DFT results

According to DFT (r2SCAN), vacancy-assisted diffusion of substitutional N on Si sites in SiC (P6_3mc, no. 186) (4H, 2- charge state, unpaired electrons: 1) has a migration barrier (within the (0 0 1) plane) of 5.86 eV and a top of the highest hop in which the guest moves of 4.43 eV.
At the DFT (r2SCAN) level, vacancy-assisted diffusion of substitutional Ga on Co sites in CoSi2 (Fm-3m, no. 225) (fluorite-type) shows a migration barrier (in all three dimensions) of 3.34 eV and a top of the highest hop in which the guest moves of 3.12 eV.
At the r2SCAN on a learned potential's paths level, Ti migration by the interstitial mechanism in Ti3SiC2 (P63/mmc) (path: the easiest) shows a migration barrier of 1.56 eV.
According to DFT (r2SCAN), vacancy-assisted diffusion of substitutional S on N sites in BN (F-43m, no. 216) (zinc-blende, 2+ charge state) has a migration barrier (in all three dimensions) of 7.34 eV and a top of the highest hop in which the guest moves of 5.54 eV.
At the r2SCAN on a learned potential's paths level, Co_i diffusion in Al3Co4Ge (Pmmm, no. 47) (path: the easiest) shows a migration barrier of 0.05 eV.
At the RPA+ on HSE06's orbitals level, La_i diffusion in C (diamond-cubic, 3+ charge state) (remark: In r2SCAN, with 2 unpaired electrons, a form that isn't compact lies up to 1.6 eV below the one that the barrier counts from; In earlier runs, with structures that HSE06 relaxed itself, its barrier was 2.80 eV, so r2SCAN's may not suit this or the later methods; HSE06's own value at that k-point differs by 0.40 eV from that with the cell's usual sampling, so the defect's levels disperse or its state differs) shows a migration barrier (in all three dimensions) of 2.33 eV.
According to r2SCAN on a learned potential's paths, O vacancy hopping in IrIn6O12 (R-3, no. 148) (ion charge: -2, path: the easiest) has a migration barrier of 1.02 eV.
According to RPA+ on r2SCAN's orbitals, vacancy-assisted diffusion of substitutional Si on In sites in InP (2- charge state) (remark: this method missed its lab check) has a migration barrier (in all three dimensions) of 2.96 eV.
According to DFT (r2SCAN), vacancy-assisted diffusion of substitutional Ge on Al sites in AlN (2- charge state) has a migration barrier (within the (0 0 1) plane) of 2.49 eV, a top of the highest hop in which the guest moves of 2.49 eV and a upper bound on the migration barrier (in all three dimensions) of 3.01 eV.
At the hybrid DFT (HSE06) level, vacancy-assisted diffusion of substitutional Y on Al sites in Al2O3 (corundum, 3- charge state) (remark: this method missed its lab check) shows a migration barrier (in all three dimensions) of 2.39 eV.
At the hybrid DFT (HSE06) level, vacancy-assisted diffusion of substitutional Sn on Ga sites in GaAs (2- charge state) shows a migration barrier (in all three dimensions) of 2.19 eV and a top of the highest hop in which the guest moves of 1.97 eV.
At the DFT (r2SCAN) level, Al_i diffusion in Y2O3 (bixbyite, 1+ charge state) (remark: this method missed its lab check) shows a migration barrier (in all three dimensions) of 0.91 eV.
At the hybrid DFT (HSE06) level, Cl_i diffusion in BeO (P6_3mc, no. 186) (wurtzite, 1- charge state) shows a migration barrier (in all three dimensions) of 2.00 eV.
At the RPA+ on r2SCAN's orbitals level, Br_i diffusion in Ga2O3 (β-phase, 1+ charge state) (remark: this method missed its lab check) shows a migration barrier (along [0 1 0]) of 0.19 eV.
According to r2SCAN+rVV10 on a learned potential's paths, Ge migration by the vacancy mechanism in hexagonal GeSb2Te4 (R-3m) (charge: 2, path: the easiest) has a migration barrier of 1.38 eV.
According to r2SCAN+rVV10 on a learned potential's paths, Cu migration by the vacancy mechanism in CuAu-ordered CuAlSe2 (P-4m2) (charge: 1, path: the easiest) has a migration barrier of 0.62 eV.
At the DFT (r2SCAN) level, S_i diffusion in ZrSiO4 (I4_1/amd, no. 141) (zircon-type, 2- charge state) (remark: In r2SCAN a form with the displaced host atom further from the guest, or the host further rearranged, lies up to 0.7 eV below the lowest compact form) shows a migration barrier (along [0 0 1]) of 0.31 eV and a upper bound on the migration barrier (in all three dimensions) of 0.44 eV.
At the hybrid DFT (HSE06) level, B_i diffusion in HfO2 (monoclinic, 3+ charge state) (remark: this method missed its lab check) shows a migration barrier (along [0 0 1]) of 0.70 eV.
According to DFT (r2SCAN), H_i diffusion in Si (1- charge state) has a migration barrier (in all three dimensions) of 0.41 eV.
At the DFT (r2SCAN) level, vacancy-assisted diffusion of substitutional Cl on Te sites in ZnTe (3+ charge state) (remark: The guest and the vacancy have formal charges of one sign, so they may repel, and be kept together only by the definition; The lowest form's or the saddle's largest moves, in the smaller cell and then in HSE06, add up to over 0.8 Å, so HSE06's value is less sure; this method missed its lab check) shows a migration barrier (in all three dimensions) of 1.42 eV.
At the r2SCAN on a learned potential's paths level, Sr_i diffusion in ZrSr6O8 (Fm-3m, no. 225) (ion charge: 2, path: the easiest) shows a migration barrier of 2.94 eV.
According to r2SCAN on a learned potential's paths, Ga_i diffusion in GaP (ion charge: 3, path: the easiest) has a migration barrier of 0.97 eV.
According to DFT (r2SCAN), S_i diffusion in Al5Y3O12 (Ia-3d, no. 230) (garnet, 2+ charge state) has a migration barrier (in all three dimensions) of 1.25 eV.
At the DFT (r2SCAN) level, Si_i diffusion in ZnS (F-43m, no. 216) (zinc-blende, 4+ charge state) (remark: In r2SCAN a form with the displaced host atom further from the guest, or the host further rearranged, lies up to 0.5 eV below the lowest compact form) shows a migration barrier (in all three dimensions) of 2.24 eV.